Computed values

We ran DFT (LDA) on the (0001) surface plane of trigonal Ca2 Pd6 Sn1 (P-3m1, trigonal) (6.0 Å film) (remark: doubtful) and found that its E_vac − E_F is 4.83 eV.
We ran DFT (LDA) on the (101) surface plane of tetragonal Mo1 Rh3 Zn2 (P4/mmm, tetragonal) (5.4 Å film) and found that its E_vac − E_F is 4.56 eV.
We ran DFT (r2SCAN) on the (101) surface plane of tetragonal Cu1 Rh5 (P4/mmm, tetragonal) (10.4 Å film) and found that its E_vac − E_F is 4.67 eV.
We ran HISS+SOC on a (001)-cut slab of F3 In1 Li1 (about 13 Å thick (on the ordered crystal's own axes), with Tl for the outermost In) (remark: doubtful: this k-mesh is coarse for a metal) and found that its E_vac − E_F is 6.51 eV.